Compound, Case, Theory, Remark, "Core-level O 1s binding energy (from the vacuum level of the adsorbate-free surface, calibrated to one measured line) [eV]", Core-level O 1s binding-energy shift (relative to the substrate's own line) [eV]
"hydroxylated α-cristobalite SiO2(101) (single silanols, 4.9 OH/nm²)", "O atom (in C2H3Cl2HfO2; bonded to C and Hf; one of 2 alike) of the adsorbed product of the step O-HfCl3* + AcOH → O-HfCl2(OAc)* + HCl (earlier: HfCl4 binds at O-H and loses Cl as HCl), surface coverage 0.61 nm⁻²", PBEsol ΔSCF on r2SCAN+rVV10 geometries, "its lab check passed, but had no case like this; the product may have lower forms", 538.20, 0.26
clean (-111)-oriented monoclinic HfO2 surface, "surface O atom (bonded to H and 2 Hf; 0.1 Å above the adsorbate-free surface's top heavy atom) beside reacted tBuOH (split into C4H9O (on Hf) and H (on O)), surface coverage 0.76 nm⁻²", HSE06 ΔSCF on r2SCAN+rVV10 geometries, "its lab check passed, but had no case like this; other products may be lower", 537.06, 1.58
"hydroxylated wurtzite ZnO(0001), with 5.6 bridging OH per nm²", "O atom (in C2H6InO; bonded to H and In, and to Zn of the surface) of the adsorbed product of the step O-InEt2* + H2O → O-InEt(OH)* + C2H6 (earlier: InEt3 binds at O-H and loses Et as C2H6), coverage 0.92 per nm²", HSE06 ΔSCF on r2SCAN+rVV10 geometries, "its lab check passed, but had no case like this; the slab has an unscreened polarization field; the slab's own field lowers the top's lines by roughly 0.2 eV against the substrate's; the product may have lower forms", 534.61, 1.50
"α-Al2O3 (0001) (hydroxylated, bridging OH: 15.3 nm⁻²)", "surface O atom (bonded to 2 Al, and to Al of the adsorbate; level with the adsorbate-free surface's top heavy atom; one of 2 alike) beside the adsorbed product of the step O-H* + O-AlBr2* → (O)2AlBr* + HBr (earlier: AlBr3 monomer binds at O-H and loses Br as HBr), surface coverage 0.73 nm⁻²", PBEsol ΔSCF on r2SCAN+rVV10 geometries, "its lab check passed, but had no case like this; the product may have lower forms", 534.22, -0.12